Calculations on C3Si [R3m] with MACE-MPA-0 (machine-learned potential) yield a V/N of 8 A^3/atom.